- Al3In3P4Sb2 (space group P1), neutral P monovacancy (site 2 of 4), pure-element reservoirs, 24-atom supercell: optPBE-vdW (remark: doubtful: it includes the strain energy of another functional's geometry) defect formation enthalpy ΔHf 2.82 eV
- AsCaMn2N (space group Cmcm), neutral Mn on the Ca site, pure-element reservoirs, 30-atom supercell: DFT (PBEsol) defect formation enthalpy ΔHf 3.64 eV
- Cl3TlZn (space group C2/m), neutral Tl monovacancy, pure-element reservoirs, 30-atom supercell: DFT-LDA (remark: doubtful: it includes the strain energy of another functional's geometry) defect formation enthalpy ΔHf 2.65 eV
- Sc2MoAl3 (space group R-3m), neutral Mo-on-Sc antisite, 24-atom cell, from the pure elements: MS-B86bl (remark: doubtful: it includes the strain energy of another functional's geometry) defect formation enthalpy ΔHf 1.60 eV
- Tl2SiSe3 (space group P-1), neutral Se-on-Tl antisite (8-fold site), 36-atom cell, from the pure elements: optB86b-vdW (remark: doubtful: it includes the strain energy of another functional's geometry) defect formation enthalpy ΔHf 1.91 eV
- Ti2Pd9Ge (space group P4/mmm), neutral Ge-on-Ti antisite, 48-atom cell, from the pure elements: BEEF-vdW (remark: doubtful: it includes the strain energy of another functional's geometry) defect formation enthalpy ΔHf 0.95 eV
- BiPd14Zr (space group P4/mmm), neutral Pd monovacancy (site 3 of 5), pure-element reservoirs, 32-atom supercell: DFT (PBEsol) defect formation enthalpy ΔHf 1.80 eV
- Fe3Co2 (space group I4/mmm), neutral Co-on-Fe antisite (next to 8 Co), 25-atom cell, Fe-rich: DFT (PBEsol) defect formation enthalpy ΔHf 0.36 eV
- Al3As2Ga3P4 (space group P-4m2), neutral Cu interstitial, pure-element reservoirs, 24-atom supercell: mBEEF (remark: doubtful: it includes the strain energy of another functional's geometry) defect formation enthalpy ΔHf 2.08 eV
- HfSSe, neutral S vacancy in a sheet, 36-atom cell, from the pure elements: DFT-LDA (remark: doubtful: it includes the strain energy of another functional's geometry) defect formation enthalpy ΔHf 3.66 eV
- Ba3CuIn (space group C2/m), neutral Cu monovacancy, pure-element reservoirs, 30-atom supercell: DFT (PBEsol) defect formation enthalpy ΔHf 0.14 eV
- Ti4SnTe8 (space group I-4m2), neutral Te-on-Ti antisite, 26-atom cell, from the pure elements: DFT-LDA (remark: doubtful: it includes the strain energy of another functional's geometry) defect formation enthalpy ΔHf 2.30 eV
- S4Te3Zn7 (space group R3m), neutral Zn monovacancy (site 3 of 7), pure-element reservoirs, 42-atom supercell: r2SCAN meta-GGA defect formation enthalpy ΔHf 3.84 eV
- Al2Pd9Ti (space group P4/mmm), neutral Ti monovacancy, pure-element reservoirs, 48-atom supercell: HSE06 hybrid DFT (remark: doubtful: it includes the strain energy of another functional's geometry) defect formation enthalpy ΔHf 3.56 eV
- Cu3Pt4W (space group C2/m), neutral Cu on the Pt site, pure-element reservoirs, 32-atom supercell: PET-MAD-S 1.6 (machine-learned potential) defect formation enthalpy ΔHf 0.82 eV
- AgCa2Zn5 (space group P21/m), neutral native Ag interstitial, pure-element reservoirs, 32-atom supercell: HSE06 hybrid DFT (remark: doubtful: it includes the strain energy of another functional's geometry) defect formation enthalpy ΔHf 0.55 eV
- Ti2Nb3Ta2C7 (space group Cm), neutral Ta-on-Ti antisite (site 2 of 2), 42-atom cell, from the pure elements: DFT-LDA (remark: doubtful: it includes the strain energy of another functional's geometry) defect formation enthalpy ΔHf 0.48 eV
- In2S2Se, neutral S monovacancy in a sheet, pure-element reservoirs, 35-atom supercell: MACE-MPA-0 (machine-learned potential) defect formation enthalpy ΔHf 1.00 eV
- Ag3Al6Zn (space group P-3m1), neutral Al monovacancy (site 1 of 3), pure-element reservoirs, 40-atom supercell: r²SCAN+rVV10 defect formation enthalpy ΔHf 1.02 eV
- Al8Mo2Ti (space group Cm), neutral Al monovacancy (site 3 of 8), pure-element reservoirs, 33-atom supercell: PET-OMAD-S (machine-learned potential) defect formation enthalpy ΔHf 1.81 eV
- BaCuBi (space group P63/mmc), neutral Cu vacancy, 24-atom cell, from the pure elements: DFT (PBEsol) defect formation enthalpy ΔHf 0.01 eV
- Au3HfNaTe4 (space group P-43m), neutral Hf on the Na site, pure-element reservoirs, 36-atom supercell: SCAN+rVV10 (remark: doubtful: it includes the strain energy of another functional's geometry) defect formation enthalpy ΔHf 3.86 eV
- ScCu4P2 (space group P42/mnm), neutral Sc vacancy, 28-atom cell, from the pure elements: HSE06 hybrid DFT (remark: doubtful: it includes the strain energy of another functional's geometry) defect formation enthalpy ΔHf 3.26 eV
- N5Sc8 (space group R-3m), neutral native Sc interstitial, supercell size: 52 atoms, chemical potential limit: Sc-rich: r²SCAN+rVV10 defect formation enthalpy ΔHf 4.83 eV